First-principles data

formula	case	method	remark	trap energy ET − EV for the +1/0 transition, with respect to the a-Al2O3 valence band [eV]	(+1/0) charge transition level below the CBM of amorphous Al2O3 [eV]
N_O defect near the interface between amorphous Al2O3 and the amorphous InGaZnO4 beneath it	z = 0.4 Å into a-Al2O3 (z = 0 at interface 2), bonding neighbors: 2 Al, 2 In	hybrid DFT (HSE06)	one site in one model; a metastable level; includes a wider rearrangement of the stack; this method missed its lab check	1.95	3.49